Computed values

* cubic Mo in Im-3m, (112)[-1-11] shear loading, all other σij = 0: r2SCAN shortest Mo–Mo bond length at peak stress among bonds present in the unstrained crystal 2.62 Å, d_max(Mo–Mo) at peak stress over the neighbour pairs of the undeformed lattice 3.42 Å